First-principles data

[harmonic transition-state theory on r2SCAN+rVV10//rev-vdW-DF2] CH2CCH(ads) → CH2CC(ads) + H(ads) on ε-TaN(10-11) (N termination) (remark: the same calculation in rev-vdW-DF2 missed its lab check on barriers): decadic logarithm of the forward rate coefficient in s⁻¹ at 200 °C = 1.9, decadic logarithm of the forward rate coefficient in s⁻¹ at 300 °C = 3.9, decadic logarithm of the forward rate coefficient in s⁻¹ at 400 °C = 5.3, log10 of the reverse rate constant in s⁻¹ at 300 °C, per site at unit coverages = 3.9
[harmonic transition-state theory on rev-vdW-DF2] reaction Co(tmeda)Cl2* + H* → Co(tmeda)Cl* + HCl* on Al/Co-terminated CoAl(110), tmeda: tetramethylethylenediamine (remark: this method missed its lab check on barriers; only an estimate, as no saddle converged): log10 of the forward rate constant in s⁻¹ at 200 °C, per site at unit coverages = -0.8, log10 of the forward rate constant in s⁻¹ at 300 °C, per site at unit coverages = 1.7, log10 of the forward rate constant in s⁻¹ at 400 °C, per site at unit coverages = 3.4, log10 of the reverse rate constant in s⁻¹ at 300 °C, per site at unit coverages = 9.9
[harmonic transition-state theory on r2SCAN+rVV10//rev-vdW-DF2] elementary step Ru(C2H5)F4(ads) + H(ads) → RuF4(ads) + C2H6(ads) on the Al-terminated (100) surface of RuAl (remark: the same calculation in rev-vdW-DF2 missed its lab check on barriers; the saddle is only one stage's, and another may be higher; a much lower path may exist; DFT didn't follow the whole path): log10 of the forward rate constant in s⁻¹ at 200 °C, per site at unit coverages = -0.3, log10 of the forward rate constant in s⁻¹ at 300 °C, per site at unit coverages = 2.0, log10 of the forward rate constant in s⁻¹ at 400 °C, per site at unit coverages = 3.6, log10 of the reverse rate constant in s⁻¹ at 300 °C, per site at unit coverages = -2.7
[harmonic transition-state theory on r2SCAN+rVV10//rev-vdW-DF2] CH3NH2(ads) → CH3(ads) + NH2(ads) on Ir(111) (remark: the same calculation in rev-vdW-DF2 missed its lab check on barriers; a stray imaginary mode, so a lower structure may lie near): decadic logarithm of the forward rate coefficient in s⁻¹ at 200 °C = -13.5, decadic logarithm of the forward rate coefficient in s⁻¹ at 300 °C = -8.7, decadic logarithm of the forward rate coefficient in s⁻¹ at 400 °C = -5.4, log10 of the reverse rate constant in s⁻¹ at 300 °C, per site at unit coverages = -8.6, base-10 logarithm of the reactive sticking coefficient at 300 °C = -11.3
[harmonic transition-state theory on rev-vdW-DF2] surface reaction Si(CH3)3(OC(CH3)(CHC(CH3)(O)))(ads) → acac(ads) + Si(CH3)3(ads) on Mo(110), acac: acetylacetonate (remark: this method missed its lab check on barriers; it probably has a faster way to split): decadic logarithm of the forward rate coefficient in s⁻¹ at 200 °C = 5.4, decadic logarithm of the forward rate coefficient in s⁻¹ at 300 °C = 6.6, decadic logarithm of the forward rate coefficient in s⁻¹ at 400 °C = 7.4, log10 of the reverse rate constant in s⁻¹ at 300 °C, per site at unit coverages = 0.8, base-10 logarithm of the reactive sticking coefficient at 300 °C = 0.0
[harmonic transition-state theory on RPBE//rev-vdW-DF2] the reaction SiCl2* → SiCl* + Cl* on Rh(111): decadic logarithm of the forward rate coefficient in s⁻¹ at 200 °C = 11.2, decadic logarithm of the forward rate coefficient in s⁻¹ at 300 °C = 11.5, decadic logarithm of the forward rate coefficient in s⁻¹ at 400 °C = 11.7, log10 of the reverse rate constant in s⁻¹ at 300 °C, per site at unit coverages = 8.0, base-10 logarithm of the reactive sticking coefficient at 300 °C = 0.0
[harmonic transition-state theory on RPBE//rev-vdW-DF2] reaction cyclo[C(CH2CH3)CH2CH2CHCH]* → EtCpH* + H* on Al/Ir-terminated IrAl(110), EtCpH: 1-ethylcyclopentadiene (remark: the barrier may be too low, as DFT didn't follow the whole path): decadic logarithm of the forward rate coefficient in s⁻¹ at 200 °C = 7.1, decadic logarithm of the forward rate coefficient in s⁻¹ at 300 °C = 8.2, decadic logarithm of the forward rate coefficient in s⁻¹ at 400 °C = 8.9, log10 of the reverse rate constant in s⁻¹ at 300 °C, per site at unit coverages = 1.3
[harmonic transition-state theory on RPBE//rev-vdW-DF2] dissociation of adsorbed SiH3F into SiH2F* and H* on Si-terminated t-MoSi2(112) (tetragonal): decadic logarithm of the forward rate coefficient in s⁻¹ at 200 °C = 8.0, decadic logarithm of the forward rate coefficient in s⁻¹ at 300 °C = 8.6, decadic logarithm of the forward rate coefficient in s⁻¹ at 400 °C = 9.0, log10 of the reverse rate constant in s⁻¹ at 300 °C, per site at unit coverages = 0.2, base-10 logarithm of the reactive sticking coefficient at 300 °C = -7.2
[harmonic transition-state theory on r2SCAN+rVV10//rev-vdW-DF2] loss of one H atom from adsorbed CH2CC to the Co/Si-terminated CoSi(100) surface, leaving CHCC* and H* (remark: the same calculation in rev-vdW-DF2 missed its lab check on barriers; the slab's lower magnetic state isn't used): decadic logarithm of the forward rate coefficient in s⁻¹ at 200 °C = 4.2, decadic logarithm of the forward rate coefficient in s⁻¹ at 300 °C = 5.6, decadic logarithm of the forward rate coefficient in s⁻¹ at 400 °C = 6.7, log10 of the reverse rate constant in s⁻¹ at 300 °C, per site at unit coverages = 7.4
[harmonic transition-state theory on optB88-vdW//rev-vdW-DF2] bond scission in SiCl2N(CH3)2* giving N(CH3)2* and SiCl2* on C49-TiSi2(021) terminated by Si atoms (lattice constants a < c < b) (remark: the same calculation in rev-vdW-DF2 missed its lab check on barriers; the barrier may be too low, as DFT didn't follow the whole path): decadic logarithm of the forward rate coefficient in s⁻¹ at 200 °C = 9.8, decadic logarithm of the forward rate coefficient in s⁻¹ at 300 °C = 10.4, decadic logarithm of the forward rate coefficient in s⁻¹ at 400 °C = 10.9, log10 of the reverse rate constant in s⁻¹ at 300 °C, per site at unit coverages = 7.3
[harmonic transition-state theory on optB88-vdW//rev-vdW-DF2] loss of one Br atom from adsorbed AlBrCl2 to the Al/Sc-terminated Al3Sc(111) surface, leaving AlCl2* and Br* (remark: the same calculation in rev-vdW-DF2 missed its lab check on barriers): decadic logarithm of the forward rate coefficient in s⁻¹ at 200 °C = 11.6, decadic logarithm of the forward rate coefficient in s⁻¹ at 300 °C = 11.7, decadic logarithm of the forward rate coefficient in s⁻¹ at 400 °C = 11.9, log10 of the reverse rate constant in s⁻¹ at 300 °C, per site at unit coverages = 10.0, base-10 logarithm of the reactive sticking coefficient at 300 °C = 0.0
[harmonic transition-state theory on RPBE//rev-vdW-DF2] SiHI2(ads) → SiI2(ads) + H(ads) on Si-terminated TaSi2(10-12): decadic logarithm of the forward rate coefficient in s⁻¹ at 200 °C = 11.3, decadic logarithm of the forward rate coefficient in s⁻¹ at 300 °C = 11.6, decadic logarithm of the forward rate coefficient in s⁻¹ at 400 °C = 11.8, log10 of the reverse rate constant in s⁻¹ at 300 °C, per site at unit coverages = 10.4
[harmonic transition-state theory on RPBE//rev-vdW-DF2] the reaction HBr* + O* → OH* + Br* on Mo/N-terminated β-Mo2N(001) (remark: no saddle, as the path falls straight to the products): log10 of the forward rate constant in s⁻¹ at 200 °C, per site at unit coverages = 12.4, log10 of the forward rate constant in s⁻¹ at 300 °C, per site at unit coverages = 12.6, log10 of the forward rate constant in s⁻¹ at 400 °C, per site at unit coverages = 12.6, log10 of the reverse rate constant in s⁻¹ at 300 °C, per site at unit coverages = -1.1
[harmonic transition-state theory on rev-vdW-DF2] the reaction CCHCHCCHC* → CCHCHC* + CHC* on Co(0001) (remark: this method missed its lab check on barriers; the saddle has no imaginary mode on a rigid slab; the barrier may be too low, as DFT didn't follow the whole path): decadic logarithm of the forward rate coefficient in s⁻¹ at 200 °C = 3.6, decadic logarithm of the forward rate coefficient in s⁻¹ at 300 °C = 5.3, decadic logarithm of the forward rate coefficient in s⁻¹ at 400 °C = 6.6, log10 of the reverse rate constant in s⁻¹ at 300 °C, per site at unit coverages = 4.6
[harmonic transition-state theory on rev-vdW-DF2] reaction tmm* → CH2C(CH)CH2* + H* on Al-terminated θ-CuAl2(001), tmm: trimethylenemethane (remark: this method missed its lab check on barriers; the surface itself rearranges): decadic logarithm of the forward rate coefficient in s⁻¹ at 200 °C = -5.1, decadic logarithm of the forward rate coefficient in s⁻¹ at 300 °C = -1.9, decadic logarithm of the forward rate coefficient in s⁻¹ at 400 °C = 0.4, log10 of the reverse rate constant in s⁻¹ at 300 °C, per site at unit coverages = 3.5
[harmonic transition-state theory on r2SCAN+rVV10//rev-vdW-DF2] CF4* → CF3* + F* on Ru(0001) (remark: the same calculation in rev-vdW-DF2 missed its lab check on barriers): decadic logarithm of the forward rate coefficient in s⁻¹ at 200 °C = -3.3, decadic logarithm of the forward rate coefficient in s⁻¹ at 300 °C = -0.3, decadic logarithm of the forward rate coefficient in s⁻¹ at 400 °C = 1.8, log10 of the reverse rate constant in s⁻¹ at 300 °C, per site at unit coverages = -7.7, base-10 logarithm of the reactive sticking coefficient at 300 °C = -13.1